Computed values

Within LAK on r2SCAN geometries, an O atom (of a hydroxyl; neighbours Ga at 1.95 Å (which has 4 O), Ga at 1.95 Å (5 O); H at 0.976 Å; 0.98 Å from the defect) at interstitial H (charge -1; as a hydroxyl; nearest metals Ga at 2.4 Å, Ga at 2.5 Å, Zn at 2.8 Å, Ga at 2.9 Å and Ga at 3.1 Å) in glassy InGaZnO4 (remark: such values missed their lab check; a learned potential made the glass; metals trap two of the electrons, and in HSE06 such forms are almost never as stable as charge +1) is found to have a ¹⁷O quadrupole coupling constant (C_Q) of 6.52 MHz and an electric field gradient asymmetry parameter of 0.78.